{"compound": "gaseous InCl3(py)", "system": "name: trichloro(pyridine)indium", "method": "binary-encounter-Bethe (BEB) theory on Hartree-Fock orbitals with an ωB97M-V threshold", "remark": "this method missed its lab check", "maximum of the total ionization cross section σ_ion(E) for electron collisions [Å²]": 24.1}
{"compound": "gaseous Al(EtCp)", "system": "name: (ethylcyclopentadienyl)aluminium", "method": "binary-encounter-Bethe (BEB) theory on G0W0 levels//ωB97X-D3(BJ)", "remark": "this method missed its lab check", "maximum of the total ionization cross section σ_ion(E) for electron collisions [Å²]": 21.4}
{"compound": "gaseous GeFI2", "system": "name: fluorodiiodogermyl radical", "method": "binary-encounter-Bethe (BEB) theory on G0W0 levels//ωB97X-D3(BJ)", "remark": "this method missed its lab check", "maximum of the total ionization cross section σ_ion(E) for electron collisions [Å²]": 14.9}
{"compound": "gaseous Mo(CO)3(CNMe)", "system": "name: tricarbonyl(methyl isocyanide)molybdenum", "method": "binary-encounter-Bethe (BEB) theory on G0W0 levels//ωB97X-D3(BJ)", "remark": "not checked against measurements", "maximum of the total ionization cross section σ_ion(E) for electron collisions [Å²]": 23.6, "incident electron energy at maximum ionization cross section [eV]": 78}
{"compound": "gaseous GeCl2(thf)", "system": "name: dichloro(tetrahydrofuran)germanium", "method": "binary-encounter-Bethe (BEB) theory on Hartree-Fock orbitals with an ωB97M-V threshold", "remark": "this method missed its lab check", "maximum of the total ionization cross section σ_ion(E) for electron collisions [Å²]": 20.4}
{"compound": "gaseous Hf(NH2)3", "system": "name: triamidohafnium", "method": "binary-encounter-Bethe (BEB) theory on G0W0 levels//ωB97X-D3(BJ)", "remark": "not checked against measurements", "maximum of the total ionization cross section σ_ion(E) for electron collisions [Å²]": 14.7, "incident electron energy at maximum ionization cross section [eV]": 68}
{"compound": "gaseous WEtCl5", "system": "name: pentachloro(ethyl)tungsten", "method": "binary-encounter-Bethe (BEB) theory on G0W0 levels//ωB97X-D3(BJ)", "remark": "not checked against measurements", "maximum of the total ionization cross section σ_ion(E) for electron collisions [Å²]": 28.5, "incident electron energy at maximum ionization cross section [eV]": 68}
{"compound": "gaseous GeCl2I", "system": "name: dichloroiodogermyl radical", "method": "binary-encounter-Bethe (BEB) theory on G0W0 levels//ωB97X-D3(BJ)", "remark": "this method missed its lab check", "maximum of the total ionization cross section σ_ion(E) for electron collisions [Å²]": 15.6}
{"compound": "gaseous SiH3(OAc)", "system": "name: (acetato)silane", "method": "binary-encounter-Bethe (BEB) theory on G0W0 levels//ωB97X-D3(BJ)", "remark": "this method missed its lab check", "maximum of the total ionization cross section σ_ion(E) for electron collisions [Å²]": 11.7}
{"compound": "gaseous Sn(OAc)", "system": "name: (acetato)tin", "method": "binary-encounter-Bethe (BEB) theory on Hartree-Fock orbitals with an ωB97M-V threshold", "remark": "this method missed its lab check", "maximum of the total ionization cross section σ_ion(E) for electron collisions [Å²]": 10.8}
{"compound": "gaseous AlMe2(CH2Ph)", "system": "name: (benzyl)dimethylaluminium", "method": "binary-encounter-Bethe (BEB) theory on Hartree-Fock orbitals with an ωB97M-V threshold", "remark": "this method missed its lab check", "maximum of the total ionization cross section σ_ion(E) for electron collisions [Å²]": 24.1}
{"compound": "gaseous In(MeCp)Me2", "system": "name: dimethyl(methylcyclopentadienyl)indium", "method": "binary-encounter-Bethe (BEB) theory on Hartree-Fock orbitals with an ωB97M-V threshold", "remark": "this method missed its lab check", "maximum of the total ionization cross section σ_ion(E) for electron collisions [Å²]": 23.9}